DFT results

Crystal & Case & Functional & Remark & Quadrupole coupling C_Q of ¹¹⁵In [MHz] & Field-gradient asymmetry η \\
\hline
amorphous InGaZnO$_4$ & In atom (bonded to 6 O at 2.09 to 2.47 Å), quenched structure 5, no defects & r2SCAN meta-GGA & such values missed their lab check, which had only other elements; a learned potential made the glass & 135 & 0.72 \\